When KNa2TlBr3Cl [Pm] is calculated with PBEsol+D3(BJ), the calculated energy band gap is 3.42 eV.
When MgZrRh [P4/nmm, no. 129] is calculated with HSEsol, the calculated energy band gap is 0.00 eV.